Simulation summary

With HSE, we obtain for CsK₄GeO₃(NH)(NH₂) in P1, #1 a calculated energy band gap of 3.87 eV.
Calculations on Re2BrCl7 in P2/c with r2SCAN+rVV10 yield an E_f of -0.83 eV per atom.
Calculations on Ba₂RuO₆ in Imm2, #44 with r²SCAN yield a mean atomic volume of 14.6 Å^3/atom.
Calculations on Nb₄P₃N in P6̄m2, #187 with r2SCAN+rVV10 yield a mean atomic volume of 14.6 Å^3/atom.
Calculations on Mn₃CAs in P4̄m2, #115 with r²SCAN yield a mean atomic volume of 13.5 Å^3/atom.
With r²SCAN, we obtain for YCu₂Si in Pnma, #62 a mean atomic volume of 16.1 Å^3/atom.
With HSEsol, we obtain for Cs₄PtAu₂ in I4̄2d, #122 a calculated energy band gap of 2.00 eV.
With r²SCAN, we obtain for Ta₂Ru₃ in P1̄, #2 a mass density of 14.40 g/cm³, a decomposition energy ΔE_d (compound minus competing phases) of 100 meV per atom, a cohesive energy (E_coh) of 7.29 eV per atom and a D(E_F) of 0.58 per eV per atom.
With r²SCAN, we obtain for FePd2Cu in P4/mmm a maximum on-site magnetic moment of 3.49 Bohr magnetons, a saturation magnetisation μ_0M_s of 0.00 T, an abs((N_↑ − N_↓)/(N_↑ + N_↓)) at E_F of 0.00 % and an energy of the lowest non-ferromagnetic order relative to the ferromagnetic state of -63 meV per magnetic atom.
With r²SCAN, we obtain for AlRuO₄ in Cmmm, #65 an E_f of -1.97 eV per atom.
Calculations on Cu5MgCo12O24 in I-4m2 with r2SCAN+U yield an E_f of -1.22 eV per atom.
Calculations on BaFe₂TiO₆ in R3m, #160 with r2SCAN+U (remark: the magnetic order is undecided) yield a maximum on-site magnetic moment of 3.94 Bohr magnetons, a saturation magnetisation μ_0M_s of 0.25 T and an energy of the lowest non-ferromagnetic order relative to the ferromagnetic state of -197 meV per magnetic atom.